Formula	System	Theory	Remark	(0/-1) charge transition level above the VBM of monolayer WS₂ [eV]
near-interface hydrogen interstitial in a-HfO₂/ML-WS₂	4.3 Å from interface 1 in a-HfO₂, coordinated by 1 Hf and 1 O in the +1 charge state and by 2 Hf in the -1 charge state	HISS	one site in one model; a metastable level in HSE06; its depth differs with its charge; the same calculation in HSE06 missed its lab check	0.38